{"compound": "NbZrCN", "space_group": "Pmm2, #25", "method": "r2SCAN", "electronic density of states near the Fermi level (within about 0.2 eV) [states/eV per atom]": 0.695, "⟨vF⟩ [10⁵ m/s]": 3.152}
{"compound": "Hg3Se2Te", "space_group": "P-3m1, #164", "method": "RPBE", "remark": "doubtful", "electronic density of states near the Fermi level (within about 0.2 eV) [states/eV per atom]": 0.474}
{"compound": "Co3RhAl4", "space_group": "Im-3m", "system": "on the lattice of Ru3RhAl4", "method": "LDA", "electronic density of states near the Fermi level (within about 0.2 eV) [states/eV per atom]": 0.517, "largest local spin magnetic moment μ_spin [Bohr magnetons]": 0.000}
{"compound": "Ni2HfSi2", "space_group": "I4/mmm, #139", "system": "ε_[001] = -1%, uniaxial", "method": "r2SCAN", "electronic density of states near the Fermi level (within about 0.2 eV) [states/eV per atom]": 0.467}